Computed values

Ga4AlAs5 in I-4m2, Ge substituting for As (site 1 of 3), 1 in 15 by PBEsol → substitution energy E_sub 1.5 eV
Mo3Ir in Pm-3n, Zn substituting for Ir, 1 in 8 by HSE06 (remark: doubtful: it includes the strain energy of another functional's geometry) → substitution energy E_sub 0.4 eV
SrAg4Zn in P3m1, Ca substituting for Sr, 1 in 9 by PBEsol → substitution energy E_sub 0.1 eV
Mg2N4SiSn in I-4, substitutional Sb on the Si site (Sb_Si), -1.5% biaxial strain in the (001) plane, 1/4 doping by vdW-DF3-opt1 → substitution energy E_sub 5.5 eV
PdSe2 in Pbca, Ir substituting for Pd, 1 in 8 by TM (remark: doubtful: it includes the strain energy of another functional's geometry) → substitution energy E_sub -0.1 eV
lanthanum nickel aluminum germanide (La2Ni3AlGe4) in C222, substitutional Si on the Ge site (Si_Ge) (site 1 of 3), on 1 of 12 sublattice sites by r2SCAN → substitution energy E_sub -0.2 eV
CHf2N4Ti3 in I4mm, substitutional P on the N site (P_N) (site 2 of 4), on 1 of 20 sublattice sites by SevenNet-0 (machine-learned potential) → substitution energy E_sub 3.9 eV
Sr2CaTaO6 in P21/c, La substituting for Ca, 1 in 4 by PBEsol → substitution energy E_sub -3.1 eV
Ta2CN in P-6m2, S substituting for C, 1 in 8 by vdW-DF-cx (remark: doubtful: it includes the strain energy of another functional's geometry) → substitution energy E_sub -1.2 eV
intermetallic ZrPtIn in F-43m, substitutional Ni on the Pt site (Ni_Pt), on 1 of 8 sublattice sites by PBEsol → substitution energy E_sub 1.2 eV
copper cadmium oxide (Cu2CdO4) in I4_1/a, substitutional Hg on the Cd site (Hg_Cd), on 1 of 4 sublattice sites by PET-OMAD-S+D3(BJ) (machine-learned potential) → substitution energy E_sub 1.8 eV
intermetallic BaCa4Mg in P4/mmm, substitutional Ag on the Mg site (Ag_Mg), on 1 of 4 sublattice sites by PBEsol → substitution energy E_sub -0.3 eV
wolframite-type O4ScTa, substitutional Al on the Sc site (Al_Sc), on 1 of 4 sublattice sites by LDA (remark: doubtful: it includes the strain energy of another functional's geometry) → substitution energy E_sub 2.0 eV
intermetallic Hf3Co2Zn3 in P31m, substitutional Ni on the Co site (Ni_Co), on 1 of 6 sublattice sites by r2SCAN+rVV10 → substitution energy E_sub -0.4 eV
NaAg2AlF6 in R-3, Pb substituting for Na, 1 in 4 by LDA (remark: doubtful: it includes the strain energy of another functional's geometry) → substitution energy E_sub 3.1 eV
strontium manganese platinum phosphide (Sr2MnPt7P3) in F222, substitutional S on the P site (S_P) (4-fold site), on 1 of 6 sublattice sites by PBEsol → substitution energy E_sub 0.0 eV